HSE06 + SOC run on CsAuSe₃ (C2/c, monoclinic) finished: undoped Seebeck coefficient (900 K) = -320 μV/K
r2SCAN + SOC run on La₂Ag₂O₂SeS (P4mm, tetragonal) finished: undoped Seebeck coefficient (a, 900 K) = -348 μV/K, undoped Seebeck coefficient (c, 900 K) = -700 μV/K
HSE06 + SOC run on CuSbF6 (Fm-3m) finished: undoped Seebeck coefficient (300 K) = -413 μV/K, undoped Seebeck coefficient (600 K) = -223 μV/K, undoped Seebeck coefficient (900 K) = -170 μV/K
r2SCAN + SOC run on BaCu2P4 (Fddd) (remark: The undoped crystal's own electrons and holes change the coefficient by 10 μV/K or more up to 10²¹ per cm³ at 300 K, up to 10²¹ at 600 K and up to 10²¹ at 900 K, and the second set's often at heavier doping and lower temperature too. Those values, of which some even have their sign reversed, hang on the overlap, and on giving electrons and holes the same relaxation time. r2SCAN can close a real gap. HSE06 gives these bands no gap) finished: undoped Seebeck coefficient (300 K) = -1 μV/K, undoped Seebeck coefficient (600 K) = 1 μV/K, undoped Seebeck coefficient (900 K) = 1 μV/K